1. ZnSnN2 (R3m, #160), (11-20) surface plane, film thickness 3.4 Å: GGA-PBE surface energy 0.95 J/m2
2. zinc-blende AlAs, (110) surface plane, film thickness 10.1 Å: GGA-PBEsol surface energy 0.82 J/m2
3. YSc2N3 (I4/mmm, #139), (110) surface plane, film thickness 9.3 Å: GGA-PBE (remark: doubtful: it includes the strain energy of another functional's geometry) surface energy 0.91 J/m2
4. Nb2CrFe (P4/mmm, #123), (110) surface plane, film thickness 6.5 Å: MACE-MPA-0 (machine-learned potential) surface energy 2.11 J/m2
5. In4NP3 (R3m, #160), (11-20) surface plane, film thickness 6.1 Å: GGA-PBE surface energy 0.56 J/m2
6. Nb2WCN2 (Amm2, #38), (010) surface plane, film thickness 13.3 Å: PET-OMat-S (machine-learned potential) surface energy 2.78 J/m2
7. B2 CoAl (Pm-3m, #221), (110) surface plane, film thickness 6.0 Å: r2SCAN meta-GGA surface energy 2.49 J/m2
8. Zn3S2Se (P3m1, #156), (11-20) surface plane, film thickness 7.7 Å: PBE+D3(BJ) (remark: doubtful: it includes the strain energy of another functional's geometry) surface energy 0.60 J/m2
9. Cd5SeTe4 (R3m), (010) surface, 4.5 Å film: DFT-LDA (remark: doubtful: it includes the strain energy of another functional's geometry) surface energy 0.31 J/m2
10. InGa2As3 (P3m1), (11-20) surface, 6.3 Å film: WC (remark: doubtful: it includes the strain energy of another functional's geometry) surface energy 0.65 J/m2
11. B2 RuAl (Pm-3m, #221), (110) surface plane, film thickness 8.5 Å: PET-OMat-S (machine-learned potential) surface energy 2.10 J/m2
12. ordered Zr0.5Ti0.5O2 (P21212, #18), (010) surface plane, film thickness 10.3 Å: PET-OMat-S (machine-learned potential) surface energy 0.97 J/m2